- Pt$_{2}$Hf$_{5}$N$_{4}$ (R$\bar{3}$m): r2SCAN ΔE$_{f}$ -1.56 eV atom⁻¹